* free-standing rutile (P42/mnm) SnO2(101) slab with 6 cation layers, clean surface: r²SCAN+rVV10 (remark: not checked against measurements; the k-mesh can miss a band edge) ionisation energy (mean of both faces) 7.53 eV, electron affinity (mean of both faces) 6.20 eV, calculated band gap (counting any surface states) 1.33 eV
* N(CH3)4⁺-assisted Si–O cleavage by aqueous OH⁻ in the SiF3-OSi(OH)3 model of SiO2, explicit solvation by 3 extra waters, 1 molar etchant in preassociated form, associative channel: LC-ωPBE-D3(BJ)/SMD//B3LYP-D4 (remark: this method missed its lab check; the vibrations don't confirm a saddle) Gibbs energy of the fourth transition state relative to the separated reactants (Si-O breaks, 25 °C) -37.1 kJ/mol
* amorphous phase of In-Ga-Zn-O with 3:2:1 cation stoichiometry, O atom (bonded to 2 In and 1 Ga at 1.85 to 2.25 Å), non-defective cell, melt-quench realization 1: HSE06 on r²SCAN geometries (remark: such values missed their lab check; a learned potential made the glass) quadrupole coupling C_Q of ¹⁷O 5.33 MHz
* Mg-Ti co-doped wurtzite GaN with 12.5% Mg and 12.5% Ti on the cation sites, stress-free, Ga36Mg6Ti6N48 SQS supercell, one configuration: r²SCAN+rVV10 effective coordination number of N 3.9, mean bond length of N 1.953 Å